Simulation summary

We ran PET-OMAD-S (machine-learned potential) on trigonal NaAgCl2 in P-3m1, #164 and found that its formation energy from the elements is -1.12 eV per atom.